First-principles data

compound  symmetry  system  functional  remark  result
Ga-Zn-O in the amorphous phase (Ga:Zn at. ratio 2:1)  -  Ga atom (with a share of the trapped electrons; neighbours O at 1.87, 1.91 and 2.01 Å; nearest metal Ga at 2.43 Å; 1.79 Å from the defect) at an O vacancy (charge 0; the missing O was bonded to 2 Ga and 2 Zn; nearest metals Ga at 1.6 Å, Ga at 1.8 Å, Zn at 2.5 Å, Zn at 2.6 Å and Zn at 2.8 Å)  HSE06 on r2SCAN geometries  such values missed their lab check; a learned potential made the glass  ⁷¹Ga quadrupolar coupling constant C_Q -30.0 MHz; η (EFG) 0.60
MgZnSe2  P-4m2  Y on Zn's site, an ordered alloy  DD-RSH-CAM  the carriers may be the host's own; a further charge may be stable; this method missed its lab check  most positive stable charge 1 e
the gas-phase dissociative electron attachment e⁻ + P(NH2)(OtBu)2 → P(NH2)(OtBu)⁻ + OtBu  -  -  B2GP-PLYP-D3(BJ)//ωB97X-D3(BJ)  not checked against measurements  0 K thermochemical threshold energy 3.43 eV
amorphous In-Ga-Zn oxide (In:Ga:Zn = 3:1:2)  -  O atom (bonded to 1 In, 1 Ga and 2 Zn; 3.01 Å from the defect) at an O vacancy with one H 4.0 Å away (charge -1; as H on metal; the missing O was bonded to 2 In and 2 Zn; the metals nearest to the vacant site are In at 1.3 Å, In at 1.7 Å, In at 2.8 Å, Zn at 3.8 Å and Ga at 3.8 Å)  DFT (r2SCAN)  not checked against measurements; a learned potential made the glass; metals trap two of the electrons, and in HSE06 such forms are almost never as stable as charge +1; without the cell's charged background, about 0.2 eV higher per unit of positive charge; with the core hole its sign may differ  O 1s XPS binding energy shift (initial-state approximation) referenced to the mean of all O sites in the defect-free film 0.93 eV; initial-state ΔBE(O 1s) vs. the same atom without the defect 0.42 eV
gas-phase ligand exchange between WO(CH3)Cl3 and Al(CH3)3 to form WO(CH3)2Cl2 and Al(CH3)2Cl  -  -  CCSD(T)//ωB97X-D3(BJ)  not checked against measurements  H(products) − H(reactants) at 298 K -63.9 kJ mol⁻¹
wurtzite-type Zn0.67Mg0.33O with strontium substituted on 4.17% of the cation sites  -  zero external stress, single Zn30Mg16Sr2O48 SQS cell, lowest-lying free (unconstrained) switching path found, 48-f.u. cell  DFT (r2SCAN)  not checked against measurements  energy barrier for polarization reversal 50.8 meV per formula unit
*Ta(CH3)3Cl2 decomposition to *Ta(CH3)2Cl2 + *CH3 over the Si-terminated (10-12) facet of TaSi2 already covered by 7.9 Cl adatoms per nm²  -  in-plane cell area 1.53 nm²  harmonic transition-state theory on RPBE//rev-vdW-DF2  the surface itself rearranges; the layer rearranges into a lower form than its reference; counts from the reactant's rearranged layer; the top may be too high, as its layer is in a higher form than the reactant's; may include a further rebuilding of the surface; DFT didn't follow the whole path; may be too fast, as any rise to the separated fragments isn't counted; the reactant is unbound in this method, so this means little  log10(k_1/s⁻¹), forward step, T = 200 °C -4.6; log10(k_1/s⁻¹), forward step, T = 300 °C -1.9; log10(k_1/s⁻¹), forward step, T = 400 °C 0.0
aqueous Ge-O scission with HF as the etching species (Ge(OH)F2-OSiH3 cluster for SiGe oxide)  -  3 additional explicit water molecules, 1 M etchant, associative mechanism  ωB97M-V/SMD//B3LYP-D4  this method missed its lab check; another path, with a much lower barrier, may be taken instead  ΔG‡(25 °C, largest rise from reactants or any earlier minimum) 38.9 kJ mol⁻¹; log10 of the per-bond transition state theory rate in s⁻¹ at 25 °C in 1 M etchant 6.0
4H-SiC  -  Mg-Cl pair (MgSi–ClC), 4H, charge state 0, S = 1/2, hexagonal C and quasi-cubic Si sites, approximately C1 symmetry  hybrid DFT (HSE06)  -  total carbon spin population 0.28 electrons; total chlorine spin population 0.02 electrons; total magnesium spin population 0.00 electrons; total silicon spin population 0.70 electrons
amorphous indium gallium zinc oxide with an atomic ratio of In:Ga:Zn = 10:1:1  -  O atom (bonded to 2 In and 1 Zn; 3.92 Å from the defect) at an O vacancy (charge +2; the missing O was bonded to 4 In; nearest metals In at 2.1 Å, In at 2.2 Å, In at 2.5 Å, In at 2.6 Å and Zn at 3.4 Å)  DFT (r2SCAN)  not checked against measurements; a learned potential made the glass; without the cell's charged background, about 0.2 eV higher per unit of positive charge; with the core hole its sign may differ  O 1s XPS binding energy shift (initial-state approximation) referenced to the mean of all O sites in the defect-free film -0.12 eV; initial-state ΔBE(O 1s) vs. the same atom without the defect -0.11 eV
reaction Ru(tmm)(CO)3* → Ru(CH2C(CH)CH2)(CO)3* + H* on Ru(10-15) precovered with 8.9 O per nm²  -  1.69 nm² cell, tmm: trimethylenemethane  r2SCAN+rVV10//rev-vdW-DF2  the same calculation in rev-vdW-DF2 missed its lab check on clean surfaces' barriers; the layer rearranges into a higher form than its reference, and a lower one may exist; an adsorbed state may be short-lived; the layer has a lower arrangement that the search missed; the search may have missed a lower arrangement of the layer; the barrier may be too low, as DFT didn't follow the whole path  energy barrier for the surface reaction from the adsorbed initial state 1.34 eV
gas-phase reaction Hf(N(CH3)2)3Cp + SiH(NH2)3 → HfH(N(CH3)2)3 + Si(NH2)3(cyclo[CHCHCHCHCH])  -  second reactant: a molecular model of a hydride on nitride; surface modeled: silicon nitride  ωB97M-V//ωB97X-D3(BJ)  not checked against measurements  H(products) − H(reactants) at 298 K 150.9 kJ mol⁻¹; reaction Gibbs energy Δ_rG at 100 °C and 1 bar 143.0 kJ mol⁻¹; reaction Gibbs energy Δ_rG at 200 °C and 1 bar 141.0 kJ mol⁻¹; reaction Gibbs energy Δ_rG at 300 °C and 1 bar 139.1 kJ mol⁻¹; reaction Gibbs energy Δ_rG at 400 °C and 1 bar 137.1 kJ mol⁻¹
Al2O3  R-3c  cleavage on the (01-11) plane, corundum-type structure, a corrugated cut whose sides interlock by 0.44 Å, with O outermost on both sides  HSE06 on r2SCAN geometries  not checked against measurements; may depend on the slab's thickness  relaxed cleavage energy (sum over both faces, 1×1 cell) 4.27 J m⁻²
MgO  -  Na-F pair (NaMg–FO), charge 0, atom: O with 5 Mg at 2.00 to 2.09 Å and 1 Na at 2.19 Å, 2.2 Å from the defect  PBEsol ΔSCF on r2SCAN geometries  such values missed their lab check  O 1s core-level shift relative to the perfect crystal -0.45 eV
the reaction AlH2(CH2CHCH2)* → AlH2* + CH2CHCH2* on Al-terminated NiAl(100)  -  -  r2SCAN+rVV10//rev-vdW-DF2  the same calculation in rev-vdW-DF2 missed its lab check; the saddle has no imaginary mode on a rigid slab; the barrier may be too low, as DFT didn't follow the whole path  energy barrier for the surface reaction from the adsorbed initial state 0.33 eV; saddle-point energy with respect to the gaseous reactant -3.25 eV
In-Zn-O in the amorphous phase (In:Zn at. ratio 1:5)  -  O atom (bonded to 4 Zn; 3.55 Å from the defect) at an O vacancy holding one H (charge +1; as H on metal; the missing O was bonded to 1 In and 3 Zn; nearest metals Zn at 2.0 Å, Zn at 2.2 Å, In at 2.6 Å, Zn at 2.7 Å and Zn at 3.2 Å)  HSE06 on r2SCAN geometries  such values missed their lab check; a learned potential made the glass; the sign means little, as η is near 1  ¹⁷O quadrupolar coupling constant C_Q -1.60 MHz
interstitial In near the a-Al2O3/a-InGa3Zn2O8 interface  -  distance to interface 2 = 4.9 Å, in a-Al2O3, CN(O) = 5 at q = +3, CN(O) = 2 at q = +1  hybrid DFT (HSE06)  one site in one model; the defect moves or rebonds away from this site  net magnetic moment (spin only) in charge state +2 1 μ_B; shortest bond length of the In atom, to O, charge state +2 2.123 Å; IAO partial charge on In (charge state +2) 1.01 e; largest atomic Hirshfeld spin population, on In, charge state +2 0.49 μ_B
polar orthorhombic (space group No. 29) HfO2 with Mg on 3.12% of cation sites, compensating V_O on 1.56% and uncompensated V_O on 1.56% of O sites  -  no applied stress, one quasirandom Hf31MgO62 supercell, single-domain homogeneous reversal, Pbcm-mediated, O crossing from one side of the cation planes to the other  DFT (PBEsol)  not checked against measurements  energy barrier for polarization reversal 158.1 meV per formula unit; energy of the switched state relative to the initial state, with the dopant sites unchanged 9.3 meV per formula unit; P_s along c (ΔP/2) 66.4 μC/cm²
polar orthorhombic (Pca21) ZrO2 with Ca on 3.12% of the cation sites and W on 3.12% of the cation sites  -  stress-free, one quasi-random Zr30CaWO64 cell, uniform polarization reversal with the polar and spacer layers swapping roles  HSE06 on r2SCAN+rVV10 geometries  not checked against measurements  energy barrier for polarization reversal 30.8 meV per formula unit
isolated Pd adatom at the A step of stepped Hf(0001) (square microfacet)  -  -  DFT (PBEsol)  the same calculation in r2SCAN+rVV10 missed its lab check on barriers  migration barrier on the upper terrace, by hopping 0.318 eV; diffusion barrier for hopping along the lower step edge 0.515 eV; activation energy for hopping down over the step edge, starting at the upper edge 1.230 eV; Ehrlich-Schwoebel (ES) barrier, hopping mechanism, as descent saddle minus terrace saddle 1.005 eV; energy barrier for an adatom at the upper step edge to descend by exchange with a step-edge atom 0.902 eV; Ehrlich–Schwoebel barrier for exchange (step-descent saddle energy minus terrace saddle energy) 0.677 eV
TS for inward diffusion of F into the stepped Rh(211) surface  -  1.4 F atoms per nm², between the lowest-energy site up to 2.15 Å below the surface and the lowest-energy site 2.15–4.3 Å below it  rev-vdW-DF2  the saddle leads to a state with a displaced host atom  lower of the two F vibrational frequencies perpendicular to the path (host atoms fixed) 318 cm-1; ν_⊥(F) (higher of two modes perpendicular to the path, fixed host) 407 cm-1
reaction Ir(C2H4)2(Cp)* + O* → Ir(cyclo[CCHCHCHCH])(C2H4)2* + OH* on Ir(111) precovered with 5.0 O per nm²  -  in-plane cell area 1.61 nm²  harmonic transition-state theory on r2SCAN+rVV10//rev-vdW-DF2  the same calculation in rev-vdW-DF2 missed its lab check on clean surfaces' barriers; a lower path, on which other bonds change too, may exist; may be too fast, as any rise to the separated fragments isn't counted  lg(k_f/s⁻¹) at 200 °C, site-normalised, unit coverages 7.3; lg(k_f/s⁻¹) at 300 °C, site-normalised, unit coverages 8.3; lg(k_f/s⁻¹) at 400 °C, site-normalised, unit coverages 9.0
isolated Ni adatom at the A step of stepped Os(0001) (square microfacet)  -  -  RPBE  the same calculation in r2SCAN+rVV10 missed its lab check on barriers  migration barrier on the upper terrace, by hopping 0.347 eV; diffusion barrier for hopping along the lower step edge 0.851 eV; activation energy for hopping down over the step edge, starting at the upper edge 0.452 eV; Ehrlich-Schwoebel (ES) barrier, hopping mechanism, as descent saddle minus terrace saddle 0.001 eV
wurtzite GaN  P63mc  Fe on Ga's site next to Mg on Ga's site, charge 0, Cs symmetry, local vibrational mode: the highest of 3, mainly a stretch of N-Mg, in a phonon gap  DFT (r2SCAN)  its lab check passed, but had no case like this  ω_harm 473 cm-1; harmonic frequency with ²⁶Mg replacing ²⁴Mg at the defect's Mg site 470 cm-1; harmonic LVM frequency for ¹⁵N instead of ¹⁴N at one nitrogen located 2.11 Å from the defect magnesium 464 cm-1